## SrB₁₂O₁₉ (space group Pmn2₁), compare: mixture
PBEsol results
volume in PBEsol: 7.80 Å³ per atom
formation energy in PBEsol: -2.545 eV per atom

## PtNiMg₂ (space group Fm3̄m)
r2SCAN results
bulk modulus: 112 GPa

## Pd₈TaTi₂Hf₃ (space group P4/mmm)
r2SCAN results
density: 11.88 g/cm³
cohesive energy: 5.59 eV/atom
states at Fermi level: 0.753 per eV per atom

## Th3Ni3Sb4 (space group I-43d), neutral Ni vacancy
r2SCAN results
change of the net moment by a vacancy: 0.00 μB

## W₄HfMg₉Li₂O₂₄ (space group R3)
r2SCAN+U results
shear modulus: 85 GPa
Young's modulus: 214 GPa

## CuZn2GaTe4 (space group P2221), (011) surface
r2SCAN results
surface energy: 0.3 J/m2

## Ag2AlBSe4 (space group I-4)
HSE06 results
magnetic moment: 0.0 μB/atom

## Li2Fe2O3 (space group C2)
r2SCAN+U+rVV10 results
bulk modulus: 130 GPa